Calculated properties

1T-S2Ti, silver atom occupying a titanium lattice site, 1 out of 9; rVV10; ΔE_sub: 5.7 eV
Al4C6Hf2Zr (No. 160), tin atom occupying an aluminum lattice site (site 3 of 4), 1 out of 16; PBEsol; ΔE_sub: 1.9 eV
Mo3S5Se3Ti (No. 8), antimony atom occupying a molybdenum lattice site (site 3 of 3), 1 out of 6; r2SCAN+rVV10; ΔE_sub: 3.9 eV
roquesite (CuInS2), ruthenium atom occupying an indium lattice site, 1 out of 8; PBEsol; ΔE_sub: 2.0 eV
Sb3Sc10Te3 (No. 189), iodine atom occupying a tellurium lattice site, 1 out of 6; PBEsol; ΔE_sub: 1.2 eV
NbMo3S3Se5 (Cm), N substituting for S (next to 2 Mo and 1 Nb), 1 in 6; rVV10 (remark: doubtful: it relaxed to a cell whose proportions differ from the given one's by over 8%); ΔE_sub: 1.6 eV
2H beta-GaSe, carbon atom occupying a selenium lattice site, 1 out of 16; SevenNet-l3i5+D3(BJ) (machine-learned potential); ΔE_sub: 4.2 eV
BeZn4Te5 (R3m), Li substituting for Zn (site 3 of 4), 1 in 16; r2SCAN+D3(BJ); ΔE_sub: 0.0 eV
CoO2Pd delafossite, hafnium atom occupying a cobalt lattice site, 1 out of 7; r2SCAN (remark: doubtful); ΔE_sub: -4.8 eV
HfMoN4Zr2 (No. 156), niobium atom occupying a hafnium lattice site, 1 out of 4; MACE-MPA-0 (machine-learned potential); ΔE_sub: 1.2 eV
BaIn2La3 (No. 26), lead atom occupying an indium lattice site (10-fold site), 1 out of 8; WC (remark: doubtful: it includes the strain energy of another functional's geometry); ΔE_sub: -0.4 eV
CdSnGePAs (P1), S substituting for As, 1 in 7; r2SCAN; ΔE_sub: -0.3 eV